Computed values

[DD-r²SCAN] cubic Y2O3 [Ia-3], vacancy of O, net spin 0 μB at charge 0 and 1 μB at charge -1 (remark: such values missed their lab check): vertical defect-to-conduction-band transition energy, initial charge -1 = 1.55 eV
[B3LYP-D4/C-PCM] second transition state in the aqueous cleavage of the Si-O bond of Si(OH)3-OB(OH)2 (a cluster model of borosilicate glass) by HF, 3 further explicit waters, etchant at 1 mol/L, associative path; at this point: H transfer: length of the Si–O bond to the leaving group = 1.840 Å, imaginary frequency magnitude = 545 cm⁻¹
[rev-vdW-DF2 with spin-orbit coupling] AbC AcB-stacked antiparallel bilayer ZrSe2, site letters run upward, cations lowercase and anions uppercase, doped between two symmetric gate electrodes, Fermi statistics at 300 K, nuclei fixed (remark: not checked against measurements; rough if the carriers fill a light pocket): Fermi energy minus valence-band-edge energy at a sheet hole density of 3×10¹³ cm⁻² = -219 meV, Fermi energy minus valence-band-edge energy at a sheet hole density of 1×10¹³ cm⁻² = -114 meV, Fermi energy minus valence-band-edge energy at a sheet hole density of 0.3×10¹³ cm⁻² = -42 meV, Fermi energy measured from the conduction band edge at a sheet electron density of 0.3×10¹³ cm⁻² = -53 meV, Fermi energy measured from the conduction band edge at a sheet electron density of 1×10¹³ cm⁻² = -22 meV, Fermi energy measured from the conduction band edge at a sheet electron density of 3×10¹³ cm⁻² = 11 meV
[transition-state theory on HSE06-D3(BJ)//r²SCAN+rVV10] a-SiO2 slab with 4.1 surface OH per nm², reaction [C6H4N3]* + MoCl5 → Cl* + [C6H4N3]MoCl4 at a full inhibitor layer of benzotriazole (bound by benzotriazole + OH* → C6H4N3* + H2O; 2.1 per nm²), less one molecule per cell,, at a gas pressure of 10 Pa, in a 1.45 nm² simulation cell (remark: not checked against measurements; from a constrained structure, not a true saddle; one patch of a glass that a learned potential made; the reference layer relaxed to a lower form; the slab has a lower form; with estimated vibrations): common logarithm of the forward reaction rate coefficient (per second, from the adsorbed state) at 400 °C = -1.5
[rev-vdW-DF2] monolayer GaSe-type AlS on a polar monolayer of CuInP2S6, √3×√3 on 1×1 cells, rotated by 30°, the polar layer strained to fit, the polar layer's dipole towards GaSe-type AlS, which lies on its side with the Cu (remark: not checked against measurements): interlayer BE = 17.85 meV/Å^2, d_int (distance between the layers' facing atomic planes) = 3.160 Å, electrostatic potential step ΔV (upper minus lower vacuum) = 0.501 V
[r²SCAN+rVV10] (0001)-oriented wurtzite Al0.67Sc0.33N between shorted (111)-oriented aluminum electrodes, 8 cation planes thick, ordered alloy with zigzag chains of the rarer cation, fcc Al strained to fit the film, abrupt single-domain model, with 1/3 O added for each outermost cation at its top interface, polarized toward the top interface (remark: not checked against measurements; an electrode reconstructed): P_⊥ (E = 0, mid-film structure, vs. layered hexagonal) = 105.9 μC cm⁻², electric displacement field at the center of the film = 105.5 μC cm⁻², mid-film ε_⊥ (vs. bulk clamped to the film's in-plane lattice) = -0.1 %
[RPBE ΔSCF on r²SCAN+rVV10 geometries] bare TiN(100), surface Ti atom (bonded to 5 N, and to Br of the adsorbate; level with the adsorbate-free surface's top heavy atom) beside reacted HBr (split into Br (on Ti) and H (on Ti)), coverage 0.86 per nm² (remark: its lab check passed, but had no case like this; its calibration, in a metal, may not carry over; other products may be lower): Ti 2p3/2 core-level binding energy (CLBE, Fermi-level reference, aligned to one measured peak) = 455.14 eV
[transition-state theory on RPBE with PBEsol's prefactor] single Ru adatom at an A step (square microfacet) of Ru(0001) whose edge carries Al in every third site (remark: the same calculation in r2SCAN+rVV10 missed its lab check on barriers; the added element's arrangement is assumed): intralayer hop rate per path on the terrace, 25 °C = 1.0 s⁻¹, intralayer hop rate per path on the terrace, 100 °C = 340 s⁻¹, intralayer hop rate per path on the terrace, 250 °C = 250000 s⁻¹, intralayer hop rate per path on the terrace, 400 °C = 9.6e+06 s⁻¹
[r²SCAN+rVV10//rev-vdW-DF2] cyclic adsorbate cyclo[CH2CH2CH2CH2CH2] on an Ir(111) slab (remark: the same calculation in rev-vdW-DF2 missed its lab check): binding energy to the surface (negative if bound) = -0.81 eV, formation energy relative to CH4(g) and H2(g) = 3.12 eV
[PBEsol + Boltzmann transport with a constant mean free path] Lu3Ge4 [Cmcm], r2SCAN structure, axes a < b < c (remark: not checked against measurements): transverse ordinary magnetoresistance Δρ/ρ_0 (three-axis mean, B × mean free path = 100 T·nm) = 2.0 %, transverse ordinary magnetoresistance Δρ/ρ_0 (three-axis mean, B × mean free path = 1000 T·nm) = 44 %, three-axis-averaged longitudinal orbital magnetoresistance at Bλ = 100 T·nm = 0.84 %, three-axis-averaged longitudinal orbital magnetoresistance at Bλ = 1000 T·nm = 13 %
[RPBE//r²SCAN+rVV10] Si(111), with one H on each top Si atom, etch step (*Si)SiHCl2 + H(g) → *Si• + SiH2Cl2(g) (H• breaking the last Si-Si back bond), 1.15 nm² cell (remark: not checked against measurements): ΔE_rxn (separated reactants → separated products) = -1.47 eV, ΔE_rxn (separated reactants → adsorbed products, before desorption) = -1.32 eV, desorption energy of the gaseous reaction product = -0.15 eV
[rev-vdW-DF2 with spin-orbit coupling] 4-layer WS2 with AbA CaC BcB CbC stacking, stacking listed bottom to top, anions in uppercase (remark: not checked against measurements): CBM weight on layer 1 from the bottom = 7 %, CBM weight on layer 2 from the bottom = 29 %, CBM weight on layer 3 from the bottom = 52 %, CBM weight on layer 4 from the bottom = 12 %
[LAK on r²SCAN geometries] amorphous In-Ga-Zn-O (In:Ga:Zn = 4:2:3), In atom (with a share of the trapped electrons; neighbours O at 2.12, 2.15, 2.19, 2.36 and 2.42 Å; nearest metal Zn at 2.78 Å; 4.71 Å from the defect) at interstitial H (charge -1; as a hydroxyl; nearest metals Ga at 2.3 Å, Zn at 2.5 Å, Zn at 2.5 Å, Zn at 2.5 Å and Ga at 2.6 Å) (remark: such values missed their lab check, which had only other elements; a learned potential made the glass; it may ionize in a larger cell; metals trap two of the electrons, and in HSE06 such forms are almost never as stable as charge +1; the sign means little, as η is near 1): ¹¹⁵In C_Q = -111 MHz, EFG tensor asymmetry = 0.85
[HSE06] beta-Si3N4, hydrogen-aluminum pair (H_i–Al_Si), charge -1, spin 1/2, about Cs symmetry, nucleus: N with 2 Si at 1.70 Å and 1 Al at 1.84 Å, 2.37 Å from the atom with the most spin (remark: this charge is never the stable one; the sign means little, as η is near 1): C_Q(¹⁴N) = -1.57 MHz, asymmetry parameter of the electric-field-gradient (EFG) tensor = 0.94
[r²SCAN-D4//ωB97X-D3(BJ)] gas-phase dissociation RhMe(CO)4 → Rh(CO)4 + CH3 (remark: not checked against measurements): ΔE_diss(0 K) = 1.83 eV
[r2SCAN] HfO2 in the orthorhombic Pbcn structure with 3.12% Sr on the cation sublattice and 1.56% charge-compensating vacancies on the O sublattice, zero stress, one Hf31SrO63 special quasirandom structure (SQS) (remark: not checked against measurements): minimum pseudocubic lattice parameter = 4.925 Å, median of the three pseudocubic lattice parameters = 5.234 Å, length of the longest pseudocubic cell edge = 5.725 Å
[ωB97X-D3(BJ)] bimolecular oxidative-addition reaction between IrH(CO)3(g) and NH3(g) producing IrH2(NH2)(CO)3(g): product N-H distance for the bond that was broken = 2.59 Å, N-H Mayer BO (cleaved bond, product) = 0.03, Ir–N internuclear separation for the product's new bond = 2.09 Å, Ir–N Mayer bond order in the product (new bond) = 0.78, Ir–H internuclear separation for the product's new bond = 1.61 Å, Ir–H Mayer bond order in the product (new bond) = 0.82
[r²SCAN+rVV10] rutile-phase TiO2 with 1 substitutional Sn on the Ti sublattice per 8-formula-unit supercell, P-1 phase in a (101) film epitaxially constrained to the IrO2 lattice, referred to ideal rutile axes (remark: this method missed its lab check; for one orientation of the dopants; r2SCAN+rVV10 missed a lab check of how strain shifts anatase's soft mode; undoped rutile TiO2 comes out much too soft): soft-mode frequency ω_s in the a direction = 20 cm⁻¹, wavenumber of the soft transverse optical phonon polarised along b = 20 cm⁻¹, frequency of the soft mode polarized along c = 20 cm⁻¹, soft-mode share of the a-axis lattice permittivity = 0.92, b-axis soft-mode contribution normalized to the b-axis ionic dielectric constant = 0.85, proportion of the ionic dielectric response along c arising from the soft phonon = 0.37
[r²SCAN-D4//ωB97X-D3(BJ)] gas-phase dissociative electron attachment e⁻ + MoOCl(OiPr) → MoCl(OiPr) + O⁻ (remark: not checked against measurements): thermochemical onset at 0 K = 5.36 eV
[rev-vdW-DF2] PdF3 [R-3c] (remark: open d shells are described poorly without a U): ω_max (no LO–TO splitting) = 532 cm⁻¹, zero-point vibrational energy (ZPVE) = 0.047 eV atom⁻¹, molar vibrational entropy at 298 K (per mole of formula units) = 104.2 J/(mol K)
[transition-state theory on rev-vdW-DF2//r²SCAN+rVV10] amorphous Al2O3 with 7.2 OH per nm², H2O adsorbed on a full inhibitor layer of ethanol (bound by EtOH + OH* → C2H5O* + H2O; 5.4 per nm²), 1.11 nm² cell (remark: r2SCAN+rVV10 missed its lab check on layers' densities and losses; one patch of a glass that a learned potential made; the reference surface relaxed to a lower form; the slab has a lower form): k_B T² d ln k_des/dT for molecular desorption at 250 °C = 0.66 eV, log10 of the rate constant for non-dissociative desorption in s⁻¹ at 150 °C = 8.3, log10 of the rate constant for non-dissociative desorption in s⁻¹ at 250 °C = 9.8, log10 of the rate constant for non-dissociative desorption in s⁻¹ at 350 °C = 10.8, log10 of the rate constant for non-dissociative desorption in s⁻¹ at 450 °C = 11.5
[r²SCAN+rVV10] hydroxylated ZrO2(-111) in the monoclinic phase, with 4.5 bridging OH/nm², reaction O-H* + MoCl5 → O-MoCl4* + HCl, simulation cell cross-section 1.33 nm²: QTAIM charge of the reacting O atom at the transition state = -1.14 e, QTAIM charge of the reacting H atom at the transition state = 0.58 e, QTAIM charge of the reacting Mo atom at the transition state = 2.25 e, QTAIM charge of the reacting Cl atom at the transition state = -0.62 e
[r2SCAN] amorphous In-Ga-Zn-O (In:Ga:Zn = 5:1:6), Ga atom (bonded to 5 O; 3.66 Å from the defect) at an O vacancy holding one H (charge -1; as H on metal; the missing O was bonded to 1 In and 3 Zn; nearest metals Zn at 1.6 Å, Zn at 1.8 Å, In at 2.0 Å, Zn at 2.2 Å and Zn at 3.1 Å) (remark: not checked against measurements; a learned potential made the glass; it may ionize in a larger cell; metals trap two of the electrons, and in HSE06 such forms are almost never as stable as charge +1; without the cell's charged background, about 0.2 eV higher per unit of positive charge; with the core hole its sign may differ): initial-state Ga 1s core-level shift (CLS) from the mean Ga binding energy in the defect-free film = -0.07 eV, Ga 1s binding energy shift in the initial-state approximation, relative to the same atom without the defect = -0.11 eV
[LAK on r²SCAN geometries] amorphous In-Ga-Zn oxide (In:Ga:Zn = 2:2:1), O atom (bonded to 2 In and 2 Zn at 1.98 to 2.27 Å), defect-free, quenched sample 4 (remark: such values missed their lab check; a learned potential made the glass): C_Q(¹⁷O) = 3.18 MHz
[r²SCAN on HSE06 geometries] monoclinic HfO2 [P21/c], Mn on Hf's site, charge +1, spin 2, about C1 symmetry, nucleus: Hf with 7 O at 2.04 to 2.22 Å, 3.1 Å from the atom with the most spin (remark: the ground state is unsure): spin-up minus spin-down electron count in the atom's Voronoi cell = 0.003 electrons
[PBE0-D3(BJ)//ωB97X-D3(BJ)] gas-phase DEA reaction WH2F2 + e⁻ → WH2F⁻ + F (remark: not checked against measurements; a ground state's spin is unsure): thermochemical onset at 0 K = 4.63 eV
[B3LYP-D4/C-PCM] breaking of the Ge-Si bond in a cluster model of SiGe, Ge(SiH3)(OH)2-SiH3, on reaction with NH2O⁻ in the aqueous phase, plus 3 explicit H2O, etchant conc. 1 M, proceeding associatively (remark: this method missed its lab check; ωB97M-V's barriers for Ge and SiGe are far above those from measured etch rates): Gibbs energy change at 25 °C on going from the structure at the foot of the ωB97M-V barrier to the one at its top = 105.0 kJ mol⁻¹
[binary-encounter-Bethe (BEB) theory on Hartree-Fock orbitals with an ωB97M-V threshold] gaseous GeI, name: iodogermylidyne radical (remark: not checked against measurements): electron-impact TICS at 8 eV = 0.175 Å², electron-impact TICS at 10 eV = 0.650 Å², electron-impact TICS at 12 eV = 1.93 Å², electron-impact TICS at 15 eV = 3.92 Å², electron-impact TICS at 20 eV = 6.34 Å², electron-impact TICS at 30 eV = 8.80 Å²
[HSE06 on r²SCAN geometries] glassy Ga2O3, Ga atom (neighbours O at 1.89, 1.90, 1.94, 1.95 and 1.95 Å; nearest metal Ga at 2.89 Å; 4.93 Å from the defect) at an O vacancy (charge +1; the missing O was bonded to 3 Ga; nearest metals Ga at 1.8 Å, Ga at 1.9 Å, Ga at 2.2 Å, Ga at 3.4 Å and Ga at 3.5 Å) (remark: a learned potential made the glass; this form is never the stable one in HSE06): local s spin magnetization inside the PAW sphere = 0.002 electrons, l = 1 projected spin population in the atom's PAW augmentation sphere = 0.003 electrons, d-orbital spin population in the atom's PAW sphere = 0.001 electrons
[RPBE//rev-vdW-DF2] cyclo[CCCH2CHCHCCH2CH]* → cyclo[CCCH2CHCHCCHCH]* + H* on Rh(111) (remark: not checked against measurements): reaction energy with each species adsorbed separately = -0.19 eV
[PBEsol with a finer k-mesh on r²SCAN+rVV10 geometries] shorted FeCAP made of (001)-oriented Pca21 HfO2 and (0001)-oriented, nitrogen-terminated WN electrodes, 8 cation layers, mismatch taken up by straining the NiAs-type WN, abrupt interfaces, no domain walls, P = 0 taken at cubic fluorite (remark: the same calculation in HSE06 missed its lab check; the electrode is strained by up to 6.7%; an electrode reconstructed): Schottky barrier for electrons Φ_Bn (P away from the contact) = 1.71 eV, Schottky barrier for electrons Φ_Bn (P toward the contact) = 4.05 eV, depth of the valence-band maximum below the electrode Fermi level (P away from the interface) = 2.80 eV, Φ_p (P pointing toward the interface) = 0.46 eV
[HSE06] InGaZnO4 [P2/m], oxygen-hafnium pair (O_i–Hf_In), Ga and Zn ordered in rows, charge +2, spin 1/2, on the In site with 6 O at a mean 2.19 Å, about Cs symmetry, nucleus: In with 6 O at 2.09 to 2.27 Å, 2.98 Å from the atom with the most spin, mean of 2 alike: quadrupolar coupling constant C_Q of ¹¹⁵In = 181 MHz, asymmetry parameter of the electric-field-gradient (EFG) tensor = 0.65, spin-up minus spin-down electron count in the atom's Voronoi cell = 0.005 electrons, integrated s spin density inside the atomic PAW sphere = -0.002 electrons, local p-channel spin population (PAW-sphere projection) = 0.002 electrons, d-orbital spin population in the atom's PAW sphere = 0.006 electrons